CaCdCu4O6 (Pmm2) (+3% biaxial strain in the (100) plane) was studied in HSE12s, where its volume equals 12.5 Å³/atom.
Ta2W3C5 (Amm2, No. 38) was studied in MACE-MPA-0 (machine-learned potential), where its volume equals 10.7 Å³/atom.